| crystal | space group | case | method | remark | result |
|---|---|---|---|---|---|
| InAuTe2 | P3m1 | - | PBEsol | - | volume per atom 33 Å^3/atom |
| Cd3S2Se | P3m1 | As(S) defect (site 2 of 2), site fraction 1/8 | PBEsol | doubtful: the moment doesn't fit the electron count, so bands are partly filled on this k-mesh | total spin moment per cell 0.553 μB; maximum local spin moment 0.126 μB |
| SnSiO4 | Cmmm | (010) surface, 6.5 Å film | PBE | - | E_vac − E_CBM 6.0 eV |
| Mo2VReS8 | Pmm2 | neutral Mo vacancy (site 2 of 2), 24-atom cell | SCAN | doubtful | density of states within about 0.4 eV of the Fermi energy 0.392 states/eV per atom |